Relaxed structures from a DFT study of these cases:
- an As dangling bond (backed by two Ga and one In) with O in place of the As near the interface of Al2O3 on In0.5Ga0.5As(110)
- an As dangling bond (backed by two Ga and one In) near the interface of Al2O3 on In0.5Ga0.5As(110)

They can include metastable forms and reference structures, such as a clean host or a free molecule. Learned potentials proposed many of the starting structures, and made any amorphous part.

A periodic cell (Al60As53Ga30H3In24O91, charge +1, net moment 1 μB), relaxed in r2SCAN:
261
Lattice="11.849 0 0 0 12.4576 0 0.4713 -0.3127 30.4117" pbc="T T T"
As 1.798 8.364 0.035
As 7.4 8.351 0.184
Ga 3.217 10.34 0.196
Ga 3.429 2.456 0.344
Ga 3.264 6.355 0.373
As 7.798 4.145 0.461
O 7.756 0.381 0.745
Ga 8.943 1.737 0.748
Ga 8.875 6.45 0.654
Ga 9.128 9.849 0.841
In 0.528 0.147 2.029
In 0.387 4.231 2.14
In 0.377 8.36 2.249
As 4.672 10.525 2.247
In 6.341 0.131 2.251
As 4.693 2.174 2.438
As 10.564 6.295 2.436
As 10.64 2.106 2.456
In 6.204 4.295 2.538
As 4.54 6.301 2.519
In 6.123 8.364 2.476
As 10.666 10.525 2.517
As 1.873 0.054 4.339
As 1.82 4.196 4.407
As 1.889 8.38 4.417
Ga 3.281 10.471 4.361
As 7.817 0.053 4.455
Ga 3.234 2.143 4.462
Ga 3.209 6.265 4.548
Ga 9.212 6.278 4.549
As 7.83 8.358 4.487
Ga 9.229 2.097 4.554
As 7.86 4.192 4.561
Ga 9.187 10.45 4.569
In 0.291 0.032 6.482
In 6.185 0.039 6.535
In 0.276 4.174 6.54
In 0.293 8.35 6.522
As 4.589 10.41 6.496
As 4.567 2.108 6.583
As 10.533 2.095 6.647
In 6.2 4.171 6.611
As 4.583 6.246 6.615
As 10.544 6.266 6.631
In 6.197 8.329 6.564
As 10.533 10.418 6.624
As 1.84 0.003 8.621
As 1.842 8.311 8.644
Ga 3.217 10.386 8.588
As 7.748 0.011 8.667
Ga 3.2 2.088 8.682
Ga 9.132 2.073 8.719
As 1.826 4.157 8.675
As 7.769 4.15 8.724
Ga 3.207 6.229 8.679
Ga 9.144 6.233 8.707
As 7.768 8.305 8.68
Ga 9.124 10.396 8.678
In 0.237 -0.018 10.728
In 0.229 8.285 10.736
As 4.572 10.354 10.668
In 6.135 0.002 10.754
As 4.523 2.06 10.812
As 10.469 2.053 10.83
In 0.235 4.123 10.783
In 6.159 4.118 10.81
As 4.551 6.189 10.762
As 10.477 6.201 10.82
In 6.153 8.263 10.758
As 10.462 10.366 10.76
Ga 3.217 10.319 12.732
As 1.823 -0.08 12.839
Ga 3.193 6.168 12.828
As 1.824 8.251 12.823
Ga 9.011 10.348 12.781
As 7.679 -0.009 12.89
Ga 3.173 2.023 12.931
Ga 9.071 2.04 12.919
As 1.808 4.098 12.904
Ga 9.1 6.184 12.913
As 7.7 8.235 12.888
As 7.702 4.118 12.955
In 11.954 -0.138 14.832
As 4.59 10.33 14.775
As 10.337 10.266 14.824
In 12.05 8.302 14.902
As 10.509 2.002 14.997
In 0.249 4.095 15.03
As 4.457 6.144 14.96
As 10.479 6.169 15.013
In 6.084 8.192 14.978
In 6.149 -0.03 15.07
As 4.464 2.019 15.122
In 6.09 4.055 15.06
Ga 2.701 6.444 16.699
Ga 3.123 10.337 16.72
As 1.663 -0.099 16.927
Ga 8.962 10.069 16.877
As 7.953 -0.119 17.047
As 7.953 3.775 17.014
Ga 9.05 5.977 17.047
Ga 2.815 2.041 17.05
As 1.486 8.508 17.117
As 7.544 7.99 17.206
As 1.537 4.279 17.325
Ga 9.715 1.822 17.385
H 4.146 10.492 17.913
H 7.131 3.949 18.275
O 10.256 9.96 18.337
O 3.591 6.603 18.393
O 10.923 2.832 18.518
O 9.938 5.525 18.938
O 10.384 0.512 19.043
O 3.353 1.427 18.967
Al 11.347 4.466 19.214
Al 2.053 0.116 19.324
O 4.945 4.029 19.256
Al 10.876 11.343 19.25
Al 3.742 5.243 19.48
Al 3.788 7.806 19.664
Al 6.948 8.406 19.708
O 5.085 8.999 19.67
O 7.945 9.853 19.733
O 0.695 11.166 19.744
Al 9.647 9.07 19.771
Al 11.137 1.811 20.044
O 8.658 7.629 19.952
Al 3.96 2.642 20.088
O 6.176 11.582 20.132
O 1.055 1.31 20.343
O 2.71 4.043 20.302
Al 8.912 5.986 20.32
O 3.112 11.216 20.259
O 2.196 8.318 20.389
Al 4.778 10.595 20.424
O 5.862 2.244 20.522
O 0.633 5.631 20.466
Al 6.167 3.962 20.551
O 7.269 5.333 20.636
O 4.415 6.46 20.64
Al 1.773 10.068 20.553
O 11.198 8.503 20.696
O 10.872 3.559 20.809
O 9.974 10.719 20.806
Al 7.993 11.149 20.857
Al 6.213 0.639 20.95
Al 0.694 7.344 20.951
O 7.963 0.475 21.197
O 6.59 7.898 21.492
Al 1.605 4.545 21.588
O 10.596 1.126 21.741
Al 5.815 6.274 21.747
O 3.468 2.115 21.779
Al 1.782 1.715 21.895
O 9.76 5.886 21.925
Al 11.08 9.908 22.025
O 5.36 4.445 22.066
O 5.125 0.366 22.246
O 1.087 9.928 22.184
O 4.894 10.18 22.203
Al 8.944 1.359 22.314
Al 10.153 4.159 22.311
O 7.632 10.436 22.482
O 1.046 3.133 22.597
O 8.692 3.105 22.661
Al 6.326 9.196 22.654
O 2.541 5.363 22.826
O 0.483 7.027 22.753
O 1.327 0.414 23.033
Al 11.383 0.36 23.131
Al 10.543 7.099 23.068
Al 4.672 1.95 23.166
O 10.326 8.828 23.219
O 5.096 6.537 23.324
O 10.92 11.184 23.355
Al 4.667 11.57 23.423
Al 4.228 4.94 23.533
O 8.84 0.378 23.787
O 11.051 4.337 23.799
Al 1.847 9.6 23.753
O 6.43 1.968 23.86
O 2.78 8.125 23.901
Al 1.861 6.558 23.996
Al 7.875 11.312 24.04
Al 7.562 3.313 24.148
O 3.114 10.803 24.205
O 3.959 0.7 24.336
O 4.156 3.323 24.277
O 5.977 8.722 24.301
O 11.077 1.495 24.441
Al 0.383 2.934 24.415
O 6.185 11.688 24.38
Al 4.394 7.605 24.547
Al 2.205 0.484 24.601
O 6.88 4.746 24.714
O 10.013 6.666 24.675
Al 10.621 9.972 24.661
O 3.478 5.994 25.015
O 0.592 9.62 24.969
O 8.745 10.158 25.022
O 1.906 2.139 25.067
Al 6.22 0.807 25.266
Al 9.441 1.208 25.334
Al 11.122 5.278 25.343
O 8.717 2.847 25.421
O 0.779 6.356 25.446
Al 3.581 2.51 25.883
O 11.973 3.793 25.96
Al 6.421 8.469 26.013
Al 3.136 10.867 26.031
O 7.786 0.375 26.061
O 1.832 12.066 26.089
O 7.388 6.973 26.157
Al 9.141 6.987 26.192
O 4.69 8.176 26.302
O 5.359 1.877 26.376
Al 6.736 5.256 26.361
O 10.663 10.332 26.423
O 4.661 11.307 26.558
Al 3.652 5.512 26.724
O 2.869 3.929 26.818
O 10.029 5.583 26.804
Al 0.543 9.96 26.853
Al 8.873 10.062 26.852
O 9.985 1.386 26.996
O 2.377 9.6 26.969
O 7.009 9.775 27.038
O 5.254 5.368 27.143
Al 8.854 2.993 27.235
Al 1.06 6.786 27.194
O 9.339 8.339 27.305
O 3.248 1.285 27.427
Al 1.218 3.64 27.376
O 2.776 6.866 27.499
O 7.588 4.241 27.565
O 12.019 8.247 27.613
Al 3.566 8.478 27.732
Al 1.707 0.39 27.846
Al 5.639 10.656 27.819
Al 7.839 0.266 27.873
Al 4.928 1.181 27.976
O 0.78 1.977 27.967
O 0.587 5.254 28.002
O 8.964 11.379 28.099
O 12.242 11.467 28.055
O 7.874 1.937 28.348
O 6.154 -0.174 28.355
Al 10.946 1.824 28.379
O 10.249 3.47 28.41
Al 10.711 5.164 28.384
Al 10.547 8.217 28.634
O 4.607 9.549 28.762
Al 10.631 11.447 28.847
Al 6.837 3.276 28.97
O 5.285 2.416 29.219
O 10.419 6.581 29.367
O 10.544 9.765 29.538
O 10.55 0.639 29.611
H 4.889 6.095 29.714
As 2.685 -0.103 30.244
As 2.349 3.985 30.378

A periodic cell (Al60As53Ga30H3In24O91), relaxed in r2SCAN:
261
Lattice="11.849 0 0 0 12.4576 0 0.4713 -0.3127 30.4117" pbc="T T T"
As 1.835 8.326 0.029
As 7.423 8.488 0.206
Ga 3.223 10.321 0.184
Ga 3.457 2.405 0.349
Ga 3.3 6.315 0.369
As 7.842 4.101 0.466
Ga 8.865 6.534 0.657
Ga 9.089 1.407 0.768
Ga 8.896 10.368 0.805
O 8.099 12.246 0.862
In 0.566 0.045 2.084
In 0.396 4.208 2.115
In 0.366 8.339 2.221
As 4.652 10.441 2.265
In 6.385 12.414 2.326
As 4.793 2.089 2.399
As 10.571 6.268 2.422
As 10.688 2.036 2.478
In 6.253 4.252 2.521
As 4.57 6.243 2.514
In 6.151 8.307 2.468
As 10.677 10.475 2.467
As 1.925 0.024 4.368
Ga 3.305 2.094 4.447
As 1.859 4.143 4.377
As 1.895 8.341 4.397
Ga 3.293 10.422 4.398
As 7.871 0.015 4.491
Ga 3.229 6.237 4.536
Ga 9.242 6.264 4.548
As 7.863 8.344 4.482
Ga 9.272 10.418 4.549
Ga 9.247 2.085 4.559
As 7.886 4.177 4.56
In 0.324 0.015 6.5
In 0.321 4.15 6.529
In 0.329 8.328 6.526
As 4.62 10.383 6.51
In 6.208 0.017 6.564
As 4.604 2.096 6.583
As 10.564 2.079 6.636
In 6.231 4.163 6.614
As 4.605 6.233 6.603
As 10.581 6.243 6.623
In 6.237 8.307 6.564
As 10.571 10.397 6.629
As 1.87 0.001 8.632
As 1.868 8.31 8.65
Ga 3.246 10.383 8.607
As 7.776 0.008 8.681
Ga 3.23 2.085 8.691
Ga 9.161 2.074 8.711
As 1.858 4.156 8.669
As 7.797 4.153 8.721
Ga 3.237 6.231 8.677
Ga 9.182 6.229 8.71
As 7.801 8.3 8.68
Ga 9.155 10.393 8.685
In 0.259 -0.007 10.742
As 4.6 10.37 10.679
In 6.169 0.013 10.79
As 4.55 2.07 10.816
As 10.492 2.067 10.806
In 0.263 4.132 10.784
In 6.179 4.133 10.808
As 4.577 6.209 10.755
As 10.508 6.215 10.819
In 0.256 8.307 10.752
In 6.183 8.279 10.765
As 10.48 10.379 10.768
Ga 3.202 6.208 12.818
As 1.846 8.296 12.838
Ga 3.255 10.361 12.76
Ga 9.029 10.387 12.803
As 1.835 -0.054 12.853
As 7.692 0.023 12.926
Ga 3.201 2.036 12.949
Ga 9.095 2.061 12.895
As 1.844 4.126 12.896
As 7.715 4.141 12.942
Ga 9.11 6.21 12.909
As 7.716 8.264 12.895
In 11.933 -0.093 14.836
As 4.658 10.422 14.785
As 10.518 2.068 14.941
In 12.046 8.364 14.909
As 10.329 10.309 14.857
In 0.258 4.127 15.001
In 6.064 4.094 15.032
As 4.447 6.183 14.95
As 10.5 6.214 14.997
In 6.077 8.238 14.982
As 4.499 2.012 15.126
In 6.31 0.022 15.23
Ga 2.681 6.451 16.694
Ga 3.163 10.364 16.707
As 1.666 -0.1 16.916
As 7.922 3.88 16.949
Ga 8.927 10.266 16.92
Ga 2.825 2.03 17.034
Ga 9.019 6.067 16.997
As 1.516 8.54 17.111
As 7.55 8.09 17.189
Ga 9.567 1.837 17.254
As 1.516 4.265 17.322
As 7.825 -0.005 17.414
H 4.158 10.53 17.925
H 7.105 4.024 18.215
O 3.575 6.585 18.388
O 10.248 9.938 18.354
O 10.809 2.781 18.469
O 9.917 5.513 18.918
O 3.348 1.405 18.967
O 10.394 0.438 19.113
Al 11.284 4.403 19.144
O 4.933 4.01 19.248
Al 2.038 0.097 19.315
Al 10.881 11.296 19.284
Al 3.724 5.22 19.466
Al 3.768 7.783 19.663
Al 6.933 8.386 19.696
O 5.065 8.971 19.669
O 0.708 11.132 19.744
Al 9.627 9.044 19.775
O 7.937 9.82 19.762
O 8.637 7.598 19.939
Al 11.103 1.774 20.002
Al 3.946 2.623 20.082
O 6.167 11.534 20.175
O 1.04 1.301 20.323
O 2.7 4.024 20.298
Al 8.904 5.96 20.306
O 3.109 11.2 20.277
O 2.185 8.298 20.406
Al 4.764 10.562 20.428
O 5.84 2.232 20.533
Al 6.15 3.947 20.544
O 0.633 5.627 20.478
O 7.257 5.311 20.637
O 4.401 6.435 20.633
Al 1.776 10.049 20.57
O 11.173 8.47 20.723
O 10.861 3.541 20.77
O 9.964 10.682 20.834
Al 7.982 11.141 20.849
Al 6.202 0.619 20.927
Al 0.681 7.324 20.964
O 7.946 0.464 21.206
O 6.577 7.88 21.491
Al 1.589 4.537 21.573
Al 5.802 6.258 21.74
O 10.595 1.137 21.756
O 3.446 2.104 21.777
Al 1.757 1.709 21.872
O 9.752 5.869 21.918
Al 11.063 9.884 22.042
O 5.343 4.429 22.064
O 5.112 0.359 22.235
O 1.072 9.912 22.195
O 4.879 10.151 22.21
Al 8.938 1.353 22.299
Al 10.163 4.141 22.286
O 7.627 10.423 22.489
O 1.027 3.125 22.586
O 8.691 3.099 22.654
Al 6.324 9.182 22.652
O 2.517 5.349 22.828
O 0.465 7.02 22.773
O 1.321 0.411 23.027
Al 11.374 0.354 23.131
Al 4.665 1.949 23.142
Al 10.523 7.087 23.067
O 5.075 6.524 23.316
O 10.317 8.816 23.253
O 10.922 11.176 23.373
Al 4.659 11.555 23.401
Al 4.204 4.931 23.518
O 8.841 0.375 23.777
O 6.419 1.97 23.845
O 11.043 4.327 23.791
Al 1.833 9.592 23.762
O 2.76 8.116 23.908
Al 1.839 6.547 24
Al 7.865 11.315 24.032
Al 7.559 3.31 24.134
O 3.108 10.794 24.2
O 3.971 0.698 24.335
O 4.148 3.318 24.271
O 5.971 8.698 24.3
O 11.079 1.488 24.447
Al 12.226 2.931 24.402
O 6.169 11.674 24.369
Al 4.378 7.593 24.539
Al 2.21 0.49 24.584
O 6.879 4.738 24.716
O 9.989 6.644 24.676
Al 10.613 9.976 24.681
O 3.456 5.986 25.009
O 0.581 9.616 24.988
O 8.745 10.175 25.03
O 1.904 2.141 25.058
Al 6.172 0.805 25.233
Al 9.435 1.213 25.311
Al 11.103 5.266 25.34
O 8.719 2.853 25.416
O 0.757 6.351 25.461
Al 3.573 2.516 25.876
O 7.752 0.396 26.016
O 11.961 3.784 25.955
Al 6.401 8.445 26.012
Al 3.133 10.866 26.023
O 1.849 12.079 26.074
O 7.377 6.959 26.167
Al 9.13 6.975 26.199
O 4.67 8.165 26.299
O 5.346 1.88 26.369
Al 6.721 5.242 26.361
O 10.655 10.329 26.462
O 4.651 11.32 26.562
Al 3.632 5.51 26.715
O 2.853 3.927 26.815
O 10.017 5.572 26.81
Al 8.844 10.041 26.848
Al 0.546 9.932 26.86
O 9.965 1.357 26.986
O 2.376 9.595 26.963
O 6.988 9.759 27.026
O 5.235 5.368 27.13
Al 8.835 2.991 27.227
Al 1.032 6.779 27.212
O 9.326 8.331 27.309
O 3.241 1.297 27.433
Al 1.203 3.635 27.371
O 2.753 6.858 27.495
O 7.567 4.227 27.571
O 12.001 8.246 27.649
Al 3.551 8.465 27.736
Al 7.815 0.274 27.799
Al 1.713 0.389 27.83
Al 5.63 10.65 27.812
Al 4.922 1.177 27.966
O 0.766 1.968 27.961
O 0.568 5.24 28.019
O 12.274 11.463 28.02
O 8.922 11.39 28.051
O 6.154 -0.179 28.347
O 7.872 1.92 28.346
Al 10.93 1.821 28.358
O 10.235 3.459 28.393
Al 10.688 5.161 28.397
Al 10.51 8.249 28.677
Al 10.629 11.423 28.706
O 4.604 9.542 28.754
Al 6.846 3.262 28.996
O 5.294 2.393 29.222
O 10.403 6.59 29.37
O 10.489 9.834 29.511
O 10.556 0.585 29.559
H 4.918 6.034 29.705
As 2.687 -0.129 30.248
As 2.382 3.943 30.375

A periodic cell (Al60As53Ga30H3In24O91, charge -1, net moment 1 μB), relaxed in r2SCAN:
261
Lattice="11.849 0 0 0 12.4576 0 0.4713 -0.3127 30.4117" pbc="T T T"
As 1.725 4.173 0.1
As 1.721 8.293 0.164
As 7.404 8.437 0.236
As 1.709 0.036 0.311
O 9.026 11.906 0.293
As 7.836 4.119 0.452
Ga 3.16 6.245 0.481
Ga 8.791 6.464 0.628
Ga 9.177 1.28 0.748
Ga 2.87 2.165 0.833
Ga 9.099 10.091 0.804
Ga 2.85 10.356 0.788
In 0.2 4.125 2.247
In 6.201 0.123 2.375
In 0.337 8.188 2.394
In 6.163 4.251 2.451
As 10.441 6.208 2.491
In 6.08 8.303 2.475
As 4.583 10.459 2.532
In 0.292 12.34 2.528
As 4.561 2.162 2.596
As 4.481 6.239 2.587
As 10.531 1.958 2.655
As 10.577 10.233 2.725
As 1.727 4.128 4.492
As 7.74 12.398 4.547
As 1.834 -0.027 4.645
Ga 3.149 2.085 4.649
As 7.725 4.116 4.589
Ga 3.159 6.178 4.63
Ga 9.107 6.187 4.603
As 7.704 8.248 4.573
As 1.834 8.273 4.566
Ga 3.201 10.369 4.614
Ga 9.077 2.03 4.659
Ga 9.095 10.297 4.675
In 6.113 -0.03 6.633
In 0.193 4.118 6.622
In 0.204 8.276 6.623
In 0.189 -0.029 6.683
As 10.439 2.044 6.723
As 4.518 2.055 6.721
In 6.143 4.117 6.682
As 4.51 6.165 6.705
As 10.45 6.198 6.691
In 6.125 8.235 6.662
As 4.544 10.329 6.682
As 10.445 10.346 6.73
As 1.758 4.11 8.745
Ga 3.132 6.183 8.749
As 1.77 8.266 8.733
Ga 3.145 10.338 8.726
As 1.78 -0.039 8.77
As 7.694 -0.029 8.751
Ga 3.138 2.045 8.793
Ga 9.074 2.039 8.792
As 7.714 4.114 8.791
Ga 9.089 6.19 8.777
As 7.715 8.257 8.759
Ga 9.062 10.35 8.768
In 0.176 -0.038 10.848
In 6.093 -0.02 10.843
As 4.502 6.172 10.804
In 6.104 8.24 10.826
In 0.176 8.271 10.823
As 4.531 10.334 10.765
As 10.405 10.345 10.834
As 4.485 2.039 10.889
As 10.412 2.035 10.885
In 0.182 4.096 10.853
In 6.106 4.102 10.869
As 10.434 6.179 10.874
Ga 3.199 10.331 12.829
Ga 8.956 10.362 12.838
As 1.796 -0.079 12.918
As 1.796 4.096 12.937
Ga 3.147 6.177 12.854
Ga 9.046 6.181 12.946
As 7.656 8.236 12.938
As 1.795 8.266 12.886
As 7.625 -0.002 12.973
Ga 3.153 2.013 13
Ga 9.024 2.038 12.958
As 7.651 4.119 12.999
As 4.608 10.399 14.844
In 11.883 -0.108 14.858
In 11.985 8.34 14.928
As 10.289 10.296 14.858
As 10.477 2.049 14.981
In 12.068 4.103 15.028
As 4.409 6.167 14.969
As 10.465 6.184 15
In 6.032 8.22 15.018
In 6.035 4.087 15.106
As 4.474 2.005 15.152
In 6.262 0.003 15.268
Ga 2.638 6.46 16.676
Ga 3.077 10.348 16.727
As 1.627 -0.084 16.923
Ga 8.918 10.268 16.912
Ga 2.812 2.039 17.023
As 7.932 3.841 16.982
Ga 9.028 6.032 17.004
As 1.437 8.516 17.132
As 7.572 8.068 17.165
Ga 9.606 1.771 17.311
As 1.511 4.27 17.319
As 7.809 -0.017 17.419
H 4.056 10.503 17.961
H 7.15 4.003 18.27
O 3.586 6.621 18.33
O 10.307 9.981 18.29
O 10.83 2.819 18.461
O 3.38 1.437 18.919
O 9.963 5.543 18.863
O 10.445 0.485 19.033
Al 11.331 4.439 19.118
O 4.964 4.04 19.161
Al 10.944 11.337 19.216
Al 2.076 0.129 19.298
Al 3.771 5.261 19.405
Al 3.827 7.826 19.589
Al 7.006 8.428 19.62
O 5.126 9.008 19.581
Al 9.705 9.09 19.721
O 8.012 9.86 19.683
O 0.754 11.17 19.736
O 8.727 7.647 19.882
Al 11.139 1.816 19.979
Al 3.993 2.664 20.019
O 6.225 11.548 20.081
O 2.75 4.069 20.244
O 3.158 11.252 20.245
O 1.075 1.347 20.288
Al 8.967 6.01 20.252
Al 4.815 10.592 20.339
Al 6.216 3.991 20.429
O 0.671 5.668 20.409
O 2.256 8.341 20.353
O 5.898 2.275 20.456
O 7.317 5.367 20.538
O 4.481 6.479 20.538
Al 1.84 10.086 20.545
O 11.255 8.527 20.654
Al 6.261 0.646 20.801
O 10.888 3.588 20.752
O 10.031 10.73 20.764
Al 8.052 11.176 20.777
Al 0.746 7.369 20.897
O 7.998 0.502 21.124
O 6.656 7.931 21.396
Al 1.632 4.592 21.511
Al 5.895 6.308 21.625
O 10.621 1.172 21.698
O 3.503 2.13 21.699
Al 1.815 1.761 21.826
O 5.42 4.491 21.944
O 9.785 5.911 21.872
Al 11.14 9.936 21.979
O 5.166 0.372 22.098
O 4.919 10.155 22.113
Al 8.962 1.386 22.25
O 1.148 9.946 22.164
Al 10.151 4.176 22.258
O 7.706 10.462 22.402
O 1.094 3.184 22.537
O 8.68 3.121 22.615
Al 6.404 9.233 22.562
O 2.591 5.423 22.726
O 0.525 7.05 22.701
O 1.363 0.474 22.982
Al 4.761 1.936 23.031
Al 10.585 7.132 23.001
Al 11.414 0.4 23.078
O 5.15 6.589 23.189
O 10.375 8.858 23.167
O 10.984 11.218 23.3
Al 4.689 11.567 23.267
Al 4.293 5.013 23.373
O 8.883 0.409 23.725
O 11.073 4.359 23.734
Al 1.907 9.646 23.747
O 2.841 8.165 23.831
O 6.389 1.926 23.902
Al 1.919 6.602 23.92
Al 7.9 11.355 23.971
Al 7.518 3.272 24.128
O 4.218 3.392 24.065
O 4.023 0.706 24.192
O 6.083 8.724 24.196
O 3.149 10.874 24.174
O 6.197 11.652 24.199
Al 0.414 2.973 24.325
O 11.121 1.542 24.381
Al 4.476 7.645 24.425
Al 2.274 0.53 24.526
O 10.067 6.695 24.612
Al 10.67 10.008 24.605
O 6.837 4.725 24.67
O 3.553 6.013 24.921
O 0.642 9.652 24.933
O 2.007 2.213 24.975
O 8.802 10.229 24.958
Al 9.436 1.251 25.249
Al 5.934 0.61 25.316
Al 11.178 5.32 25.27
O 8.743 2.891 25.357
O 0.853 6.379 25.379
Al 3.639 2.763 25.603
O 12.048 3.832 25.872
Al 6.5 8.505 25.92
O 7.661 0.423 25.98
Al 3.254 11.03 26.033
O 1.94 -0.238 26.071
O 7.463 6.996 26.068
Al 9.215 7.03 26.144
O 4.757 8.191 26.144
Al 6.791 5.294 26.307
O 4.881 11.466 26.319
O 4.974 1.794 26.361
O 10.715 10.329 26.351
O 2.945 3.977 26.747
Al 3.725 5.601 26.656
O 10.138 5.648 26.75
Al 0.562 9.983 26.843
Al 8.955 10.108 26.806
O 10.011 1.406 26.889
O 2.45 9.716 26.88
O 7.086 9.817 26.935
O 5.316 5.457 27.095
Al 1.123 6.813 27.129
Al 8.897 3.023 27.171
Al 1.278 3.665 27.28
O 9.398 8.363 27.27
O 2.839 6.952 27.43
O 7.655 4.284 27.5
O 12.088 8.255 27.568
Al 3.666 8.561 27.554
Al 5.712 10.723 27.71
Al 7.871 0.31 27.758
O 0.898 1.976 27.82
Al 1.653 0.283 27.894
O 0.681 5.271 27.948
O 9.027 11.449 28.012
Al 4.902 1.195 28.108
O 12.221 11.453 28.073
O 3.328 0.525 28.197
Al 11.035 1.875 28.218
O 6.221 -0.136 28.322
O 7.96 1.965 28.291
O 10.332 3.508 28.278
Al 10.788 5.193 28.338
O 4.684 9.582 28.505
Al 10.609 8.202 28.607
Al 6.901 3.304 28.927
O 5.363 2.543 29.079
Al 10.537 11.475 29.116
O 10.441 6.57 29.343
O 10.727 0.829 29.533
O 10.623 9.676 29.521
H 4.718 5.912 29.761
